cubic BaSnO3 in Pm-3m by optB88-vdW -> formation energy -2.5 eV/atom